DFT results

Q: What does r2SCANh give for CaHfSe₃ (Pnma, #62)?
A: The computed least direct gap is 1.86 eV, the computed band gap with spin-orbit coupling is 1.70 eV, the density is 6.08 g/cm³ and the energy above competing phases is 72 meV/atom.

Q: What does r²SCAN give for Ni₃ScF₁₅ (P1̄, #2) (NSP calculation)?
A: The volume is 12.7 Å³/atom.

Task: estimate the r²SCAN result for NiAu3 (P4/nmm).
Answer: bulk modulus 161 GPa

Q: What does r²SCAN give for Ti₂Al₂C₃O (P3̄m1, #164)?
A: The net moment is 0.00 μB/atom.

Task: estimate the r²SCAN result for CuAsO3 (Pnna).
Answer: bulk modulus 15 GPa

Task: estimate the r2SCAN+U+rVV10 result for CrReF7 (P21).
Answer: density 5.14 g/cm³ and states at Fermi level 0.365 per eV per atom

Task: estimate the r2SCAN+rVV10 result for SnGe₃Te₄ (R3m, #160).
Answer: energy of formation -0.09 eV/atom

Q: What does r2SCAN+U+rVV10 give for CrTiF₈ (P2₁, #4) (remark: the magnetic order is undecided)?
A: The largest atomic moment is 1.55 μB, the magnetisation is 0.20 T and the lead of parallel spins over the best other order is 0.0 meV per magnetic atom.

Q: What does r2SCAN+rVV10 give for V2OS3 (Cc) (remark: the magnetic order is undecided)?
A: The net moment is 0.25 μB/atom.

Task: estimate the HSE06 with spin-orbit coupling result for Ir₃Ge₇ (Im3̄m, #229).
Answer: band gap by HSE06 with spin-orbit coupling 0.00 eV and inversion energy by HSE06 (negative if inverted) -0.13 eV

Task: estimate the r²SCAN result for MgZrFe₂Co₂ (Imm2, #44).
Answer: net moment 1.16 μB/atom

Task: estimate the r2SCAN+rVV10 result for Mo₃PN₄ (P3m1, #156) (remark: the magnetic order is undecided).
Answer: largest atomic moment 0.36 μB, magnetisation 0.00 T and size of the spin polarisation at Fermi level 0.00 %